Computed values

Q: What does DFT (PBE) give for Ag₂As₂S₃Te₃ (space group Cm, No. 8) ((001) biaxial strain, ε = -0.5%)?
A: The density of states within about 0.2 eV of the Fermi energy is 0.366 states/eV per atom, the strain energy per atom is 0.243 meV/atom and the average in-plane stress (tensile positive) is -0.135 GPa.

Q: What does AM05 give for GaAlNP (space group Pmm2) (-2% biaxial strain in the (001) plane) (remark: doubtful)?
A: The density of states within about 0.2 eV of the Fermi energy is 0.077 states/eV per atom.

Q: What does r2SCAN meta-GGA give for a 2D slab of SnSeTe?
A: The density of states within about 0.2 eV of the Fermi energy is 0.495 states/eV per atom.

Task: estimate the r2SCAN meta-GGA result for Cu3Au-type MnPt₃.
Answer: density of states within about 0.2 eV of the Fermi energy 0.710 states/eV per atom, average Fermi velocity 4.589 10⁵ m/s, DOS spin polarization near EF 20.98 %, Hill shear modulus 96.41 GPa, Young's modulus (Voigt–Reuss–Hill average) 253.6 GPa and C11 321.5 GPa

Task: estimate the PBE+D3(BJ) result for SnVS2Se2 (space group P-6m2).
Answer: density of states within about 0.2 eV of the Fermi energy 0.583 states/eV per atom

Q: What does r2SCAN meta-GGA give for Li₅ZrNAs₂ (space group P4/mmm, No. 123) (remark: doubtful: the k-mesh, or the interpolation on it, may be too coarse)?
A: The density of states within about 0.2 eV of the Fermi energy is 0.082 states/eV per atom.

Task: estimate the RPBE result for HfZrNi2Si4 (space group Pm) (-1.5% biaxial strain in the (001) plane).
Answer: density of states within about 0.2 eV of the Fermi energy 0.253 states/eV per atom

Task: estimate the rVV10 result for AuCd (space group Pm-3m, No. 221) (lattice fixed to that of AuZn).
Answer: density of states within about 0.2 eV of the Fermi energy 0.227 states/eV per atom, average Fermi velocity 15.50 10⁵ m/s, Hill shear modulus 29.61 GPa, Young's modulus (Voigt–Reuss–Hill average) 85.13 GPa, C11 227.4 GPa and C12 226.6 GPa
In the lab, unstrained AuCd (bcc, ordered, Pm-3m) shows a C11 of 90.3 GPa (single crystal) and a C12 of 82.9 GPa (single crystal).

Task: estimate the DFT-LDA result for GeSnC2 (space group R3m).
Answer: density of states within about 0.2 eV of the Fermi energy 0.172 states/eV per atom and average Fermi velocity 4.666 10⁵ m/s

Q: What does DFT (PBE) give for SnGe₂C (space group P3m1, No. 156)?
A: The density of states within about 0.2 eV of the Fermi energy is 0.441 states/eV per atom and the average Fermi velocity is 6.159 10⁵ m/s.

Task: estimate the DFT-LDA result for Co₆ZnGeC₂ (space group P4/mmm, No. 123) ((001) biaxial strain, ε = +0.8%) (remark: doubtful).
Answer: density of states within about 0.2 eV of the Fermi energy 0.572 states/eV per atom

Task: estimate the PBE+rVV10L result for V2S3Te (space group P3m1) (on the lattice of Mo2S3Te).
Answer: density of states within about 0.2 eV of the Fermi energy 0.580 states/eV per atom, DOS spin polarization near EF -50.13 % and maximum spin magnetic moment on a single atom 0.774 Bohr magnetons

Task: estimate the DFT (PBEsol) result for Ti₂MoPtSi₄ (space group Pm, No. 6) ((001) biaxial strain, ε = +1%).
Answer: density of states within about 0.2 eV of the Fermi energy 0.718 states/eV per atom, strain energy per atom 1.088 meV/atom and average in-plane stress (tensile positive) 0.950 GPa

Task: estimate the DFT (PBE) result for AuSbTe2 (space group R3m) (-1.5% biaxial strain in the (11-20) plane).
Answer: density of states within about 0.2 eV of the Fermi energy 0.595 states/eV per atom and average in-plane stress (tensile positive) -1.129 GPa

Q: What does r2SCAN meta-GGA give for Au₂Sb (space group P4/nmm, No. 129)?
A: The density of states within about 0.2 eV of the Fermi energy is 0.425 states/eV per atom.

Q: What does DFT (PBEsol) give for PtAu (space group R-3m, No. 166) ((0001) biaxial strain, ε = +0.8%)?
A: The density of states within about 0.2 eV of the Fermi energy is 0.624 states/eV per atom, the average Fermi velocity is 5.982 10⁵ m/s, the strain energy per atom is 1.957 meV/atom and the average in-plane stress (tensile positive) is 2.311 GPa.

Task: estimate the DFT-LDA result for InBAs2 (space group P-4m2) (+4.5% biaxial strain in the (001) plane).
Answer: density of states within about 0.2 eV of the Fermi energy 0.038 states/eV per atom, strain energy per atom 31.01 meV/atom and average in-plane stress (tensile positive) 5.266 GPa

Task: estimate the TPSS result for Fe₂CoNi (space group P4/mmm, No. 123) ((100) biaxial strain, ε = -0.5%).
Answer: density of states within about 0.2 eV of the Fermi energy 1.128 states/eV per atom, average Fermi velocity 2.485 10⁵ m/s, DOS spin polarization near EF -75.24 % and maximum spin magnetic moment on a single atom 2.704 Bohr magnetons

Task: estimate the DFT (PBE) result for Bi₂RuAlO₆ (space group P4/mmm, No. 123) (at p = 8 GPa).
Answer: density of states within about 0.2 eV of the Fermi energy 0.328 states/eV per atom, DOS spin polarization near EF -15.02 % and maximum spin magnetic moment on a single atom 0.543 Bohr magnetons

Q: What does DFT-LDA give for HfTiPtSe₆ (space group P3m1, No. 156) ((0001) in-plane biaxial strain of +4.5%, no out-of-plane cell relaxation) (remark: doubtful)?
A: The density of states within about 0.2 eV of the Fermi energy is 0.287 states/eV per atom.

Task: estimate the DFT (PBE) result for FeGa2S4 (space group P-42m) (remark: not the ground state).
Answer: density of states within about 0.2 eV of the Fermi energy 0.223 states/eV per atom, DOS spin polarization near EF -99.97 % and maximum spin magnetic moment on a single atom 3.167 Bohr magnetons

Q: What does DFT (PBEsol) give for bismuth vanadium tetraoxide (BiVO₄) (space group P-4m2, No. 115)?
A: The density of states within about 0.2 eV of the Fermi energy is 0.295 states/eV per atom.

Task: estimate the DFT-LDA result for FeMn₂CSi (space group P4/mmm, No. 123).
Answer: density of states within about 0.2 eV of the Fermi energy 0.913 states/eV per atom, DOS spin polarization near EF -49.19 % and maximum spin magnetic moment on a single atom 0.846 Bohr magnetons

Q: What does MS2 give for BC2O (space group Pmm2) (on the lattice of BC2N)?
A: The density of states within about 0.2 eV of the Fermi energy is 0.188 states/eV per atom and the average Fermi velocity is 6.312 10⁵ m/s.